DFT results

We ran PBEsol + Boltzmann transport with a constant mean free path on the Ca-Rh-In compound CaRhIn (space group Pnma) (r²SCAN meta-GGA geometry, axes labelled c, a, b from longest to shortest) (remark: the same calculation in r2SCAN missed its lab check) and found that its Hall carrier density at 295 K from the absolute value of the average Hall coefficient is 1.94 ×10²² cm⁻³ and its ratio of Hall mobility to mean free path (in nm) at 295 K is 2.10 cm²/(V s). We ran scalar-relativistic r2SCAN on the isolated neutral Cr–Cu diatomic system (lowest state identified, negative values mean the copper end is negative) and found that its dipole moment at a separation of 0.6 Å is -0.67 D, its dipole moment at a separation of 0.7 Å is -3.18 D, its dipole moment at a separation of 0.8 Å is -3.70 D, its dipole moment at a separation of 0.9 Å is -4.08 D, its dipole moment at a separation of 1 Å is -4.15 D and its dipole moment at a separation of 1.1 Å is -3.88 D. We ran CCSD(T)//ωB97X-D3(BJ) on the gas-phase dissociation tBu → CMe2 + CH3 (parent molecule: tert-butyl radical) (remark: not checked against measurements; a ground state's spin is unsure) and found that its 0 K bond dissociation energy is 3.99 eV. When an O atom (bonded to 1 In, 1 Ga and 1 Zn; 1.66 Å from the defect) at interstitial H (charge -1; as a hydroxyl; nearest metals Ga at 2.5 Å, Zn at 2.5 Å, In at 2.6 Å, In at 2.6 Å and Zn at 3.3 Å) in a-InGaZnO₄ obtained at a quenching rate of 3 K ps⁻¹ is calculated with r2SCAN meta-GGA (remark: such values missed their lab check; a learned potential made the glass; it may ionize in a larger cell; metals trap two of the electrons, and in HSE06 such forms are almost never as stable as charge +1), the NQCC C_Q for ¹⁷O is 4.53 MHz and the EFG asymmetry parameter η is 0.34.